harmonic transition-state theory on RPBE//rev-vdW-DF2 gives the H-transfer step from adsorbed CCHCHCHCCHC to the Ru(101̄1) surface, CCHCHCHCCHC* → CCHCCHCHCC* + H* a log10 of the forward rate constant in s⁻¹ at 200 °C of 4.3, a log10 of the forward rate constant in s⁻¹ at 300 °C of 5.9, a log10 of the forward rate constant in s⁻¹ at 400 °C of 7.0 and a common logarithm of the rate constant of the back reaction in s⁻¹ per site, at 300 °C and unit coverages of 5.9. harmonic transition-state theory on rev-vdW-DF2 predicts that the reaction MoN* → Mo* + N* on Mo(110) (remark: this method missed its lab check on barriers) has a log10 of the forward rate constant in s⁻¹ at 200 °C of 7.6, a log10 of the forward rate constant in s⁻¹ at 300 °C of 8.5, a log10 of the forward rate constant in s⁻¹ at 400 °C of 9.2 and a common logarithm of the rate constant of the back reaction in s⁻¹ per site, at 300 °C and unit coverages of 8.6. harmonic transition-state theory on r²SCAN+rVV10//rev-vdW-DF2 predicts that the reaction CH2C(OH)CHCO* → CH2C(O)CHCO* + H* on Rh(111) (remark: the same calculation in rev-vdW-DF2 missed its lab check on barriers; the slab's lower magnetic state isn't used) has a log10 of the forward rate constant in s⁻¹ at 200 °C of 7.9, a log10 of the forward rate constant in s⁻¹ at 300 °C of 8.7, a log10 of the forward rate constant in s⁻¹ at 400 °C of 9.3, a common logarithm of the rate constant of the back reaction in s⁻¹ per site, at 300 °C and unit coverages of 5.2 and a log₁₀ of the surface reaction probability per collision from the gas phase at 300 °C of 0.0.